An ordered alloy with rhenium at a site fraction x = 1/16 on the molybdenum sublattice of Mo [Im-3m] (Mo15Re cell in Pm-3m, no net charge) was studied in DFT (r2SCAN) (remark: good to about 1 Å³), where its misfit volume per Re solute atom with respect to the pure host equals -1.1 Å³.